Computed values

Crystal  System  Method  Remark  Result
amorphous Si3N4 with 4.3 NH2 and 4.3 NH per nm²  tricarbonyl(trimethylenemethane)ruthenium adsorbed on a full inhibitor layer of butanal (bound by butanal → C4H8O*; 0.9 per nm²), 1.16 nm² cell, gas at 10 Pa  transition-state theory on ωB97M-V//r2SCAN+rVV10  not checked against measurements; one patch of a glass that a learned potential made; the slab has a lower form; with estimated vibrations  log10 of the fractional coverage of physisorbed or chemisorbed intact molecules in equilibrium with the gas at 250 °C, not counting reactions -6.4
clean (100) surface of TiN  MoOCl4 adsorbed on a full inhibitor layer of acetic acid (bound by AcOH → C2H3O2* + ½ H2; 5.6 per nm²), less one molecule per cell,, 1.78 nm² periodic slab, gas held at 10 Pa  transition-state theory on optB88-vdW//r2SCAN+rVV10  not checked against measurements; with estimated vibrations  log10 of the fractional coverage of physisorbed or chemisorbed intact molecules in equilibrium with the gas at 400 °C, not counting reactions 0.0
a-Al₂O₃ (7.2 OH/nm²)  MoOF4 adsorbed on a full inhibitor layer of (dimethylamino)trimethylsilane (bound by SiMe3(NMe2) + H* → SiC3H9* + C2H7N; 2.7 per nm²), less one molecule per cell,, 1.11 nm² periodic slab, gas held at 10 Pa  transition-state theory on optB88-vdW//r2SCAN+rVV10  not checked against measurements; one patch of a glass that a learned potential made; the slab has a lower form; with estimated vibrations  log10 of the fractional coverage of physisorbed or chemisorbed intact molecules in equilibrium with the gas at 400 °C, not counting reactions -2.7
W(110) (clean surface)  Mo(CO)6 adsorbed on a full inhibitor layer of ethanol (bound by EtOH → C2H5O* + ½ H2; 6.7 per nm²), less one molecule per cell,, 1.48 nm² periodic slab, gas held at 10 Pa  transition-state theory on r2SCAN+rVV10  not checked against measurements; the reference layer relaxed to a lower form; with estimated vibrations  log10 of the fractional coverage of physisorbed or chemisorbed intact molecules in equilibrium with the gas at 250 °C, not counting reactions -9.5
Cu(111) (clean surface)  HfCl4 adsorbed on a full inhibitor layer of HCOOH (bound by HCOOH → CHO2* + ½ H2; 6.7 per nm²), 1.48 nm² periodic slab, gas held at 10 Pa  transition-state theory on rev-vdW-DF2//r2SCAN+rVV10  not checked against measurements; the inhibitors move aside, over an unknown barrier; with estimated vibrations  log10 of the fractional coverage of physisorbed or chemisorbed intact molecules in equilibrium with the gas at 250 °C, not counting reactions -0.1
a-SiO₂ (4.1 OH/nm²)  HfCl4 adsorbed on a full inhibitor layer of acetic acid (bound by AcOH + OH* → C2H3O2* + H2O; 3.4 per nm²), less one molecule per cell,, 1.45 nm² periodic slab, gas held at 10 Pa  transition-state theory on r2SCAN+rVV10  not checked against measurements; one patch of a glass that a learned potential made; the slab has a lower form; with estimated vibrations  log10 of the fractional coverage of physisorbed or chemisorbed intact molecules in equilibrium with the gas at 250 °C, not counting reactions -1.4
H-passivated Si(100)-2×1 with each dimer atom bonded to one H  SnCl4 adsorbed, 1.18 nm² periodic slab, gas held at 10 Pa  transition-state theory on r2SCAN+rVV10  not checked against measurements  log10 of the fractional coverage of physisorbed or chemisorbed intact molecules in equilibrium with the gas at 250 °C, not counting reactions -9.3
Mo(110) (clean surface)  MoCl5 adsorbed on a full inhibitor layer of pyrrole (bound by pyrrole → C4H4N* + ½ H2; 4.6 per nm²), 1.54 nm² periodic slab, gas held at 10 Pa  transition-state theory on rev-vdW-DF2//r2SCAN+rVV10  not checked against measurements; each molecule is taken to wait as the bound ion; the adsorbed precursor is ionized, so this holds only at about one per cell; with estimated vibrations  log10 of the fractional coverage of physisorbed or chemisorbed intact molecules in equilibrium with the gas at 400 °C, not counting reactions -0.3
Co(0001) (clean surface)  HfCl4 adsorbed on a full inhibitor layer of butanethiol (bound by BuSH → C4H9S* + ½ H2; 6.1 per nm²), 1.47 nm² periodic slab, gas held at 10 Pa  transition-state theory on optB88-vdW//r2SCAN+rVV10  not checked against measurements; with estimated vibrations  log10 of the fractional coverage of physisorbed or chemisorbed intact molecules in equilibrium with the gas at 250 °C, not counting reactions -9.6
Cu₂O(100) with bridging OH at an areal density of 5.6/nm², standing in for copper's native oxide  3-hexyne adsorbed, 1.43 nm² periodic slab, gas held at 10 Pa  transition-state theory on HSE06-D3(BJ)//r2SCAN+rVV10  not checked against measurements  log10 of the fractional coverage of physisorbed or chemisorbed intact molecules in equilibrium with the gas at 250 °C, not counting reactions -5.3
chlorinated monoclinic HfO2(-111), with 2.3 terminal Cl and 6.9 bridging Cl per nm²  MoCl5 adsorbed, 1.31 nm² cell, gas at 10 Pa  transition-state theory on HSE06-D3(BJ)//r2SCAN+rVV10  not checked against measurements; includes the strain of a crowded layer  log10 of the fractional coverage of physisorbed or chemisorbed intact molecules in equilibrium with the gas at 250 °C, not counting reactions -6.2
hydroxylated monoclinic ZrO2(-111), with 4.5 bridging OH per nm²  (1-ethyl-1,4-cyclohexadiene)(ethylbenzene)ruthenium adsorbed, 1.33 nm² cell, gas at 10 Pa  transition-state theory on rev-vdW-DF2//r2SCAN+rVV10  not checked against measurements  log10 of the fractional coverage of physisorbed or chemisorbed intact molecules in equilibrium with the gas at 250 °C, not counting reactions -6.7